alpha-Al2O3 (R-3c), vacancy of O next to a vacancy of O, net spin 1 μB at charge +1 and 0 μB at charge 0 by HISS → mass-weighted displacement ΔQ between charge states +1 and 0 1.60 amu^½ Å, largest atomic displacement between the +1 and 0 charge states 0.15 Å
GaN, hydrogen–aluminum defect pair (H_i–Al_Ga), net spin 1 μB at charge 0 and 0 μB at charge -1 by r2SCAN (remark: one charge is never the lowest (negative U); the pair isn't bound at some charges) → mass-weighted displacement ΔQ between charge states 0 and -1 1.95 amu^½ Å, largest atomic displacement between the 0 and -1 charge states 0.18 Å
4H-SiC (P6_3mc), fluorine–fluorine defect pair (F_i–F_C), on the quasi-cubic site of C, net spin 0 μB at charge +2 and 1 μB at charge +1 by r2SCAN → mass-weighted displacement ΔQ between charge states +2 and +1 0.48 amu^½ Å, largest atomic displacement between the +2 and +1 charge states 0.03 Å